crystal, case, functional, remark, surface stress f along the 4.30 Å cell axis (f > 0 for tension) [N/m], "surface stress f⊥ (perpendicular to the 4.30 Å cell edge, positive for tension) [N/m]", magnitude of the surface shear stress along the 4.30 Å cell edge [N/m]
a free-standing (001) film of 5 cation layers cut from α-PbO2-type (Pbcn) GeO2, "indexed on a 4.3 × 5.3 × 4.8 Å cell, bare", r2SCAN+rVV10, not checked against measurements, -0.94, -5.67, 0.00